First-principles data

* tetragonal K2TeCl4Br2 [I4/mmm]: HSE06 hybrid DFT density 2.918 g/cm³, mean distance to the nearest neighbour 2.821 Å, lattice constant a 7.357 Å, lattice constant c 10.67 Å, mean distance from the K site to its 12 nearest neighbours 3.711 Å
* rhombohedral MgPd4O8 [R-3m]: r²SCAN+rVV10 theoretical band gap 0.0 eV